Computed values

crystal  symmetry  case  measured  method  remark  result
ScInPbBr6  No. 149  -  -  DFT-PBEsol  -  orientationally averaged effective hole mass (harmonic average) 1.457 m₀; isotropic shear modulus μ (Hill approximation) 4.94 GPa; Young's modulus E in the Hill approximation 13.48 GPa; single-crystal elastic constant C11 30.42 GPa; single-crystal elastic constant C12 21.71 GPa
CrPtF6  No. 2  on the lattice of CuPtF6  -  DFT-PBEsol  -  isotropic shear modulus μ (Hill approximation) 26.44 GPa; Young's modulus E in the Hill approximation 65.61 GPa; Hill-averaged Poisson ratio 0.241; polycrystalline longitudinal sound velocity 3.564 km/s; transverse wave speed cT in a polycrystalline solid 2.083 km/s; Debye characteristic temperature from elastic data 298.0 K
S  No. 154  +0.5% uniaxial strain along [0001]  unstrained S (native sulfur, Fddd): band gap 2.6 eV (approximate)  RS-DDH  -  calculated band-gap energy 3.73 eV
CrNbO3  R-3  -  -  rMS-RPBEl  doubtful: it includes the strain energy of another functional's geometry  formation energy per atom -1.96 eV atom⁻¹
Nb2MnPt9  P4/mmm  -  -  PET-OMat-S (machine-learned potential)  -  V/N 15.8 Å³ per atom
Na2Ba2UO2S4  P-1  +4.5% biaxial strain in the (001) plane, other dimensions held  -  DFT-r2SCAN  -  calculated band-gap energy 1.46 eV
K2CuAuCl6  No. 139  +1% biaxial strain in the (001) plane  -  DFT-PBEsol  -  energy difference ΔE with respect to the unstrained lattice 0.537 meV per atom; average in-plane stress (tensile positive) 0.581 GPa
KRuO3  No. 221  -  -  PBEsol+DMFT  -  calculated band-gap energy 0.00 eV
Sc5CuSe6S2  No. 160  -  -  DFT-PBEsol  -  V/N 22.7 Å³ per atom
Ag2MgSiO4  No. 82  at 4 GPa  -  DFT-HSE06  -  calculated band-gap energy 2.38 eV
ScBiO4  No. 65  at 2 GPa  -  DFT-PBEsol  doubtful: the gap is so narrow that the bands may be inverted  electron band mass 0.22 m₀
InGaAl4Se6  Cm  -  -  SCAN+rVV10  -  orientationally averaged effective hole mass (harmonic average) 1.353 m₀
Pd5Cu4  No. 139  +2% biaxial strain in the (100) plane  -  DFT-HSE06  -  V/N 14.1 Å³ per atom
GeSiCSn  Pmm2  -  -  DFT-HSE06  -  DOS within ~0.2 eV of EF 0.091 states/eV per atom
CsIrF6  No. 166  -0.75% uniaxial strain along [0001]  -  DFT-PBEsol  doubtful: the average over energy may be far from the value at the Fermi level itself, and can even change the other way  DOS within ~0.2 eV of EF 0.968 states/eV per atom
Ti2Ni4ZnAl  No. 164  -3.6% uniaxial strain along [1-100]  -  DFT-PBEsol  -  DOS within ~0.2 eV of EF 0.762 states/eV per atom; energy difference ΔE with respect to the unstrained lattice 9.976 meV per atom; σ (uniaxial, tension positive) -6.938 GPa